DFT results

1. K2Ni3F12 (P-4m2): r2SCAN+U calculated energy band gap 0.0 eV
2. Cs2AgAs2O7 (Imm2): r²SCAN mean atomic volume 26 Å³ per atom
3. hexagonal Co7Ge (P-6m2, #187): r²SCAN maximum local magnetic moment 1.94 μ_B, magnetization 1.57 T, unsigned degree of spin polarisation at E_F 67 %, magnetic energy difference ΔE = E_other − E_FM (lowest-energy other order) 113.8 meV per magnetic atom
4. Sr2Ir3Be (P63/mmc): r²SCAN (remark: the magnetic order is undecided) maximum local magnetic moment 0.17 μ_B, magnetization 0.05 T, unsigned degree of spin polarisation at E_F 41 %, magnetic energy difference ΔE = E_other − E_FM (lowest-energy other order) 0.0 meV per magnetic atom
5. KSbF6 (R-3): r²SCAN mean atomic volume 18 Å³ per atom
6. rhombohedral Na3Au3Sb2 (R-3m, #166): r2SCAN+rVV10 magnetic moment 0.0 μB per atom
7. monoclinic LiCoPO4 (P21, #4), element: Li: r2SCAN+U calculated band gap after complete Li removal 1.18 eV
8. hexagonal Sc3Ni2Al3 (P-62m, #189): PBE formation energy per atom -0.5 eV atom⁻¹